Computed values

HSE06 predicts that Na on Si's site in alpha-quartz SiO2 in P3221 has a nearest-neighbour Na–O distance, charge state 0 of 2.19 Å and a sodium displacement from the lattice site in the 0 charge state of 1.78 Å.